Computed values

Fe3Au (Pm-3m) by DFT (LDA) (remark: doubtful: it includes the strain energy of another functional's geometry) => ΔHf 0.22 eV per atom
HgPBr (Cm) by DFT (LDA) => volume per atom 25.5 A^3/atom
AgAuHg2 (Pmm2) by DFT-PBE => calculated energy band gap 0.00 eV
LaLuO2S (P3m1), -0.75% biaxial strain in the (0001) plane by DFT-PBE (remark: doubtful) => unit cell dimension c 8.138 Å, shortest O–X distance (X in the first shell) 1.972 Å
MgNiO2 (C2/m) by rigid-ion Morse (force field) => bulk modulus B0 180 GPa
Br2I2InLi (P2/m) by MACE-MPA-0+D3(BJ) (machine-learned potential) (remark: without LO-TO splitting) => highest Γ-point phonon frequency 252 cm-1
Pt2S3Se3Sn (P3m1) by rev-vdW-DF2 => volume per atom 21.1 A^3/atom
O6Pb3Te (Cmcm) by r²SCAN+rVV10 (remark: doubtful) => mh* (harmonic average over directions) 2.679 m₀
rock-salt TaC (Fm-3m) by DFT (LDA) => DOS near EF (about ±0.2 eV) 0.316 states/eV per atom, average vF 9.513 10⁵ m/s
Mo2S3Se (C2/m) by GFN1-xTB (tight binding) => conduction-band effective mass 1.06 m₀
ordered AlAs0.5Sb0.5 (R3m) by DFT-PBE => ΔHf -0.29 eV per atom
In3Ga2AlP6 (Cm), +2.25% biaxial strain in the (001) plane by PET-OMAD-S (machine-learned potential) => strain energy per atom 7.132 meV per atom, mean in-plane stress (negative in compression) 2.211 GPa
AsCl3I3Sb (P3) by PBE+D3(BJ) => static dielectric constant ε0 12.9
Al2As5Ga4Sb (Pm) by DFT-PBEsol => lowest zone-centre optic mode frequency (negative when imaginary) 48.38 cm-1
rock salt thallous bromide (Fm-3m), -1.2% axial strain in the [001] direction by DFT-PBEsol => static dielectric constant ε0 18.1; vs observed: unstrained TlBr (CsCl type, Pm-3m): static permittivity 30 (at 0.5-1 MHz)
GeO8SiTaY (I-4m2) by SevenNet-0 (machine-learned potential) => bulk modulus B0 182 GPa
chalcopyrite ZnGeP2 (I-42d) by WC => calculated energy band gap 1.12 eV; vs observed: band gap 2.2 eV
ordered Hf0.5Ti0.5Ge0.5Si0.5O4 (I-4m2) by DFT-PBEsol => volume per atom 10.8 A^3/atom
MgSe2Sr (R-3m), (0001)-plane biaxial strain: +0.75% by PET-OMat-S+D3(BJ) (machine-learned potential) (remark: without LO-TO splitting) => highest Γ-point phonon frequency 256 cm-1
TiW2 (Fmmm) by DFT-PBE => DOS near EF (about ±0.2 eV) 1.016 states/eV per atom, average vF 4.453 10⁵ m/s, Voigt–Reuss–Hill shear modulus 86.12 GPa, E_Hill 229.2 GPa, Poisson's ratio from the Hill-averaged bulk and shear moduli 0.331, polycrystalline longitudinal elastic wave velocity vl 4.898 km s⁻¹
ordered Hf0.5Zr0.5SeTe, nanosheet by DFT (LDA) (remark: doubtful) => DOS near EF (about ±0.2 eV) 0.214 states/eV per atom
BeCrGd3S7 (P63) by PBE+U => magnetic moment 0.00 Bohr magnetons per atom
CuNiS2Se2 (P2/m) by DFT-PBEsol => volume per atom 16.7 A^3/atom
wurtzite indium(III) arsenide (P63mc), (0001)-plane biaxial strain: +3% by LAK => strain energy per atom 18.95 meV per atom, mean in-plane stress (negative in compression) 3.304 GPa
ordered Hf0.5Ti0.5WO5 (Pmm2) by PET-OMat-S (machine-learned potential) => volume per atom 12.9 A^3/atom
germanium(IV) nitride (Ge3N4) (P31c), at p = 16 GPa by PET-MAD-S 1.6 (machine-learned potential) => lowest zone-centre optic mode frequency (negative when imaginary) 108.0 cm-1
zinc-blende SiGe (F-43m), +1.2% biaxial strain in the (110) plane by PET-MAD-S 1.6 (machine-learned potential) => strain energy per atom 3.466 meV per atom, mean in-plane stress (negative in compression) 2.042 GPa
AlCuMo2 (P4/mmm) by PET-OMat-S (machine-learned potential) (remark: without LO-TO splitting) => highest Γ-point phonon frequency 336 cm-1
Al3AsSb2 (Imm2), in the unit cell of Ga3AsSb2 by DFT-PBE => calculated smallest valence-to-conduction band gap at the same k-point 1.022 eV
ordered Sn0.25Si0.75 (R3m), (0001)-plane biaxial strain: +4.5% by DFT-PBEsol => unit-cell edge length a 4.216 Å, unit cell dimension c 19.48 Å, ρ 3.370 g cm⁻³, mean nearest-neighbour distance 2.451 Å, shortest Si–X distance (X in the first shell) 2.347 Å, longest Si–neighbour distance in the first coordination sphere 2.606 Å
Al3InN7Sc3 (I4mm), +6.75% shear deformation between [110] and [001] by DFT-PBEsol => strain energy per atom 25.89 meV per atom, shear stress 11.88 GPa
ClHOTi (Pmm2) by BLYP => magnetic moment 0.40 Bohr magnetons per atom